Computed values

compound & symmetry & case & method & remark & result \\
\hline
NH$_{2}$ adsorbate on a bare β-Si$_{3}$N$_{4}$(10$\bar{1}$0) slab & - & coverage 0.76 × 10¹⁴ cm⁻², molecular state & r2SCAN+rVV10 & not checked against measurements; a bond of the surface opens & adsorption energy (negative if bound) -4.75 eV \\
CH$_{3}$CH(CH$_{3}$)OH on Cp-precovered Ru(0001) (1.9 Cp/nm²) & - & in-plane cell area 1.59 nm² & optB88-vdW//rev-vdW-DF2 & the same calculation in rev-vdW-DF2 missed its lab check on clean surfaces & adsorption energy (negative if bound) -0.80 eV \\
CHF$_{3}$ on a Si$_{0.5}$Ge$_{0.5}$(100) slab with Si-bound OH and Ge-bound H on each dimer, on alternating sides of the row & - & coverage 0.82 × 10¹⁴ cm⁻², molecular state & r2SCAN+rVV10 & one random arrangement of the alloy & shortest hydrogen bond (O-H···F, from the surface's H to the acceptor) 2.16 Å; largest change in C-F bond length on adsorption 0.012 Å; largest change in C-H bond length on adsorption -0.004 Å \\
W(CH$_{2}$)(CH$_{3}$)$_{5}$/W(110) & - & - & RPBE//rev-vdW-DF2 & the same calculation in rev-vdW-DF2 missed its lab check; some starts fell apart, so it may be short-lived & formation energy (against W(s), CH4(g) and H2(g)) 6.84 eV \\
Co at the Σ5 (310)[001] symmetric tilt grain boundary in fcc Ir & - & substituting for Ir, 4.28 solute atoms per nm² & PBEsol + Landauer transport & the same calculation in r2SCAN missed its lab check on pure metals' clean boundaries; the solute hardly binds there; the solute's site lies off the boundary plane; the functionals differ widely on the added resistance; what a magnetic solute adds depends strongly on the functional; may not be converged & specific resistance of one spin channel alone (spin up) 1.49 fΩ m²; specific resistance of one spin channel alone (spin down) 1.45 fΩ m² \\
OH-terminated α-cristobalite SiO$_{2}$(101), 4.9 single SiOH/nm² & - & reaction O-HfCl3* + AcOH → O-HfCl2(OAc)* + HCl (co-reactant's ligand exchange; following O-H* + HfCl4 → O-HfCl3* + HCl; the grafted Hf is bonded to one O and one OH of the surface), A = 1.63 nm² per surface cell & RPBE//r2SCAN+rVV10 & not checked against measurements & adsorption energy before reaction (negative if bound) -0.41 eV; reaction energy (from the separated reactants to the separated products) -0.04 eV \\
aminated m-HfO$_{2}$(001) surface with bridging NH$_{2}$ and bridging OH coverages of 3.8 and 3.8 nm⁻², respectively & - & surface Hf atom (bonded to 6 O, and to O of the adsorbate; 1.6 Å below the adsorbate-free surface's top heavy atom) beside reacted H2O (split into OH (on Hf) and H (on N)), coverage = 0.95/nm2 & PBEsol ΔSCF on r2SCAN+rVV10 geometries & its lab check passed, but had no case like this; the surface is metastable, as it has a lower form; its calibration, in a metal, may not carry over; other products may be lower; less sure for a transition metal in a compound & core-level Hf 4f7/2 binding energy (from the vacuum level of the adsorbate-free surface, calibrated to one measured line) 20.54 eV \\
gaseous MoCl4(thf)2 & - & name: tetrachlorobis(tetrahydrofuran)molybdenum & ωB97M-V without VV10//ωB97X-D3(BJ) & - & dipole moment 0.01 D \\
Al$_{3}$InP$_{4}$ & P$\bar{4}$3m & Ir substituting for Al (Ir$_\text{Al}$), alloy with an ordered atomic arrangement & DFT-r2SCAN & this charge state isn't settled & Bader charge of the Ir atom (defect charge 0) -0.17 e; Bader charge of the Ir atom (defect charge -1) -0.22 e; Bader charge of the Ir atom (defect charge -2) -0.30 e \\
TiSi (titanium monosilicide) & Pnma & vacancy-mediated Pd diffusion, substituting for Ti, with an Ti vacancy partner, cell setting b < c < a & PBEsol on r2SCAN geometries & not checked against measurements & solute-vacancy binding energy (positive if they attract) 0.41 eV \\
vacuum-separated ZrO$_{2}$ (101) slab containing 8 cation planes and constructed from the non-centrosymmetric orthorhombic structure (space group Pca2_1) & - & P along c, 1 Cl⁻ added to the P+ surface and 1 H⁺ to the P− surface per 37 Å² & LDA on r2SCAN+rVV10 geometries & not checked against measurements; the bare film is only metastable & energy change from the bare film (per pair of charges put on the faces, taking up HCl, negative if favorable) -3.683 eV \\
alpha-Al2O3 & R-3c & Hf on Al's site next to Zr on Al's site, charge -1, spin 1/2, about C1 symmetry, nucleus: O with 3 Al at 1.83 to 2.12 Å and 1 Hf at 2.12 Å, 3.29 Å from the atom with the most spin & r2SCAN on HSE06 geometries & in a test radical the isotropic part was over 25% off the all-electron value & isotropic ¹⁷O hyperfine coupling a -9.64 MHz; axial ¹⁷O hyperfine coupling b (A∥ = a + 2b) -4.18 MHz \\
amorphous Al$_{2}$O$_{3}$/amorphous InGa$_{3}$Zn$_{2}$O$_{8}$ heterostructure & - & In atom (bonded to 6 O at 2.05 to 2.49 Å; 2.5 Å from the defect's centre; 1.5 Å into the amorphous InGa3Zn2O8 from the interface) at an O vacancy with added 2 H (charge +2; 0.1 Å into the amorphous Al2O3 from the interface) in a stack & DFT-HSE06 & one small model of the interface; includes a wider rearrangement of the stack & intrinsic-atomic-orbital (IAO) charge of In (ground state) 1.21 e \\
diamond-cubic germanium & Fd$\bar{3}$m & Cd on a lattice site (Cd$_\text{Ge}$), lowest-energy structure taken separately for each charge & DFT-r2SCAN & - & isotropic principal value of the elastic dipole (positive if it expands the crystal) (charge -2, Fermi level at the valence band top) 5.6 eV \\
the aqueous oxidation of the Ge-Si bond of Ge(OH)-Si at a corner of a ten-atom cage cut from silicon and capped with H, as on a (111) face, with Si elsewhere (a cluster model of SiGe) by peracetic acid & - & 3 further explicit waters, etchant at 1 mol/L, multistep oxidation & LC-ωPBE-D3(BJ)/SMD//B3LYP-D4 & this method missed its lab check; ωB97M-V's barriers for Ge and SiGe are far above those from measured etch rates & Gibbs energy barrier at 25 °C (largest rise from the reactants or any minimum reached first) 98.9 kJ/mol; log10 of the Eyring rate per bond in s⁻¹ (25 °C, 1 mol/L of etchant) -4.5 \\
BeTe (beryllium telluride) & F$\bar{4}$3m & stretched along [111], otherwise unconstrained & DFT-r2SCAN & - & transverse strain (perpendicular to the load and to [1-10], at 15% tensile strain) -1.3 % \\
the third transition state in the aqueous cleavage of the Si-O bond of SiF3-OSi(OH)3 (a cluster model of SiO2) by H3PO4 & - & no further explicit waters, etchant at 1 mol/L, associative path; at this point: Si-O breaks & ωB97M-V/SMD//B3LYP-D4 & - & Si-O Wiberg bond order (bond to the leaving group) 0.23; intrinsic atomic orbital charge on the central Si 2.10 e; intrinsic atomic orbital charge on the leaving O -0.85 e \\
Mo & Im-3m & Y migration by the vacancy mechanism, on Mo's site, paired with a vacancy of Mo & optB86b-vdW on r2SCAN geometries & the same calculation in r2SCAN missed its lab check on differences between solutes & activation energy of diffusion with equilibrium vacancies 3.87 eV; activation energy of diffusion at a fixed vacancy concentration 0.98 eV \\
gallium zinc oxide (amorphous, 2 Ga per 1 Zn) & - & O atom (bonded to 3 Ga; 3.35 Å from the defect) at an O vacancy holding one H (charge -1; as H on metal; the missing O was bonded to 2 Ga and 1 Zn; nearest metals Zn at 1.8 Å, Ga at 1.8 Å, Ga at 2.4 Å, Ga at 3.0 Å and Ga at 3.2 Å) & LAK on r2SCAN geometries & such values missed their lab check; a learned potential made the glass; it may ionize in a larger cell; metals trap two of the electrons & quadrupole coupling C_Q of ¹⁷O 3.78 MHz \\
an N vacancy near the interface of Si3N4 on the polar faces of GaN & - & 6.0 Å into the GaN from interface 2, the N face, (000-1), of GaN against Si3N4, at a site bonded to 4 Ga & DFT-HSE06 & one site in one model; this method missed its lab check & isotropic Ga-69 hyperfine coupling of the atom with the most spin (charge state +2) 103.6 MHz \\
3C-silicon carbide & - & vanadium substituting for Si, 3C polytype, charge 0, spin 1/2, about D2d symmetry, nucleus: Si with 4 C at 1.87 to 1.89 Å, 3.1 Å from the atom with the most spin, mean of 8 alike & DFT-HSE06 & the isotropic part lacks core polarization & isotropic ²⁹Si hyperfine coupling a -24.3 MHz; axial ²⁹Si hyperfine coupling b (A∥ = a + 2b) -1.54 MHz \\
wurtzite aluminum nitride & P6$_{3}$mc & B substituting for Al neighboring a N interstitial (B$_\text{Al}$–N$_\text{i}$), charge +2, spin 1/2, about Cs symmetry, nucleus: Al with 4 N at 1.85 to 1.90 Å, 2.6 Å from the atom with the most spin & DFT-HSE06 & the isotropic part lacks core polarization & principal ²⁷Al hyperfine value (smallest in size) -2.06 MHz; principal ²⁷Al hyperfine value (middle in size) -3.89 MHz; principal ²⁷Al hyperfine value (largest in size) -3.91 MHz \\